According to BEEF-vdW, TaNb$_{3}$Cr$_{8}$ (space group P$\bar{4}$m2, no. 115) (remark: doubtful: it includes the strain energy of another functional's geometry) has a mixing energy relative to TaCr$_{2}$ and NbCr$_{2}$ in the Fd$\bar{3}$m structure of -0.272 meV/atom.
At the AM05 level, TaNbCr4 (space group I-4m2) (remark: doubtful: it includes the strain energy of another functional's geometry) shows a mixing energy relative to TaCr$_{2}$ and NbCr$_{2}$ in the Fd$\bar{3}$m structure of 0.260 meV/atom.